Q: What does HSE06 on r2SCAN geometries give for an O atom (bonded to 4 Zn; 3.29 Å from the defect) at an O vacancy holding one H (charge +1; as H on metal; the missing O was bonded to 4 Zn; nearest metals Zn at 1.9 Å, Zn at 2.0 Å, Zn at 2.0 Å, Zn at 3.0 Å and Zn at 3.5 Å) in amorphous In-Zn oxide (In:Zn = 1:3) (remark: such values missed their lab check; a learned potential made the glass)?
A: The ¹⁷O C_Q is 1.45 MHz.

Task: estimate the HSE06 on r2SCAN geometries result for an O atom (bonded to 2 Ga and 2 Zn; 2.92 Å from the defect) at an O vacancy holding one H (charge -1; as H on metal; the missing O was bonded to 3 Ga; nearest metals Ga at 1.7 Å, Ga at 1.8 Å, Ga at 2.2 Å, Zn at 2.9 Å and Ga at 3.1 Å) in amorphous Ga-Zn mixed oxide with a molar Ga-to-Zn ratio of 2:1 (remark: such values missed their lab check; a learned potential made the glass; metals trap two of the electrons).
Answer: ¹⁷O C_Q 3.32 MHz

Task: estimate the HSE06 on r2SCAN geometries result for an O atom (bonded to 4 In; 3.87 Å from the defect) at an O vacancy (charge +2; the missing O was bonded to 4 In; nearest metals In at 2.3 Å, In at 2.4 Å, In at 2.5 Å, In at 2.8 Å and In at 3.0 Å) in amorphous In-Ga oxide (In:Ga = 2:1) (remark: such values missed their lab check; a learned potential made the glass).
Answer: ¹⁷O C_Q -3.01 MHz

Task: estimate the r²SCAN result for an O atom (bonded to 4 Zn; 3.02 Å from the defect) at interstitial H (charge -1; as H on metal; nearest metals Ga at 1.6 Å, Zn at 1.7 Å, Zn at 2.8 Å, Ga at 3.1 Å and Zn at 3.4 Å) in amorphous Ga-Zn mixed oxide with a molar Ga-to-Zn ratio of 1:2 (remark: such values missed their lab check; a learned potential made the glass; usually not the lowest form at this charge; includes a lasting rearrangement of the glass; the sign means little, as η is near 1).
Answer: ¹⁷O C_Q -1.90 MHz and quadrupole asymmetry parameter η 0.97

Q: What does LAK on r2SCAN geometries give for an O atom (bonded to 1 In, 1 Ga and 1 Zn; 3.67 Å from the defect) at interstitial H (charge +1; as a hydroxyl; nearest metals Ga at 2.5 Å, In at 2.6 Å, In at 2.8 Å, In at 2.8 Å and In at 3.1 Å) in amorphous In-Ga-Zn oxide (In:Ga:Zn = 2:3:1) (remark: such values missed their lab check; a learned potential made the glass)?
A: The ¹⁷O C_Q is 3.77 MHz.

Q: What does LAK on r2SCAN geometries give for an O atom (bonded to 3 Ga; 3.39 Å from the defect) at an O vacancy holding two H (charge 0; as two H on metals; the missing O was bonded to 3 Ga; nearest metals Ga at 1.9 Å, Ga at 2.1 Å, Ga at 2.6 Å, Ga at 3.0 Å and Ga at 3.4 Å) in amorphous Ga-Zn mixed oxide with a molar Ga-to-Zn ratio of 5:1 (remark: such values missed their lab check; a learned potential made the glass)?
A: The ¹⁷O C_Q is 2.07 MHz.

Q: What does r²SCAN give for an O atom (bonded to 1 In, 1 Ga and 2 Zn; 2.92 Å from the defect) at an O vacancy holding one H (charge -1; as H on metal; the missing O was bonded to 1 In, 1 Ga and 1 Zn; nearest metals Ga at 1.7 Å, In at 2.2 Å, Zn at 2.4 Å, Zn at 3.1 Å and Zn at 3.2 Å) in a-In–Ga–Zn–O with cation ratio In:Ga:Zn = 1:1:2 (remark: such values missed their lab check; a learned potential made the glass; it may ionize in a larger cell; metals trap two of the electrons, and in HSE06 such forms are almost never as stable as charge +1; the sign means little, as η is near 1)?
A: The ¹⁷O C_Q is -3.37 MHz and the quadrupole asymmetry parameter η is 0.92.

Q: What does LAK on r2SCAN geometries give for an O atom (bonded to 1 In and 2 Ga at 1.82 to 2.15 Å) in a-In–Ga–Zn–O with cation ratio In:Ga:Zn = 1:4:1 (non-defective cell, melt-quench realization 3) (remark: such values missed their lab check; a learned potential made the glass)?
A: The ¹⁷O C_Q is 4.38 MHz.

Q: What does r2SCAN with semicore states give for an O atom (bonded to 3 Ga at 1.82 to 1.96 Å) (the higher in coupling of 2 such) in amorphous In-Ga mixed oxide with a molar In-to-Ga ratio of 1:5 (non-defective cell, melt-quench realization 5) (remark: such values missed their lab check; a learned potential made the glass)?
A: The ¹⁷O C_Q is 5.95 MHz.

Task: estimate the HSE06 on r2SCAN geometries result for an O atom (bonded to 3 In and 1 Zn; 3.24 Å from the defect) at an O vacancy holding one H (charge +1; as H on metal; the missing O was bonded to 1 In, 1 Ga and 1 Zn; nearest metals Ga at 1.8 Å, Zn at 1.9 Å, In at 2.3 Å, Ga at 3.2 Å and Ga at 3.5 Å) in a-In–Ga–Zn–O with cation ratio In:Ga:Zn = 3:2:1 (remark: such values missed their lab check; a learned potential made the glass).
Answer: ¹⁷O C_Q 3.22 MHz